Calculated properties

hybrid DFT (HSE06) run on corundum (alumina), Mo replacing Al (Mo_Al), charge +1, spin 1, about C1 symmetry, nucleus: Al with 6 O at 1.82 to 2.01 Å, 2.87 Å from the atom with the most spin (remark: the isotropic part lacks core polarization) finished: smallest-magnitude principal value of the ²⁷Al hyperfine tensor = 5.15 MHz, ²⁷Al principal hyperfine constant Aii (middle in magnitude) = 5.28 MHz, aluminum-27 A-tensor principal value with the largest magnitude = 7.64 MHz
hybrid DFT (HSE06) run on wurtzite aluminum nitride, B–Mg complex (B_Al–Mg_Al), charge +1, spin 1, about Cs symmetry, nucleus: Al with 4 N at 1.87 to 1.92 Å, 1.92 Å from the atom with the most spin (remark: the isotropic part lacks core polarization) finished: smallest-magnitude principal value of the ²⁷Al hyperfine tensor = -10.9 MHz, ²⁷Al principal hyperfine constant Aii (middle in magnitude) = -12.6 MHz, aluminum-27 A-tensor principal value with the largest magnitude = -12.9 MHz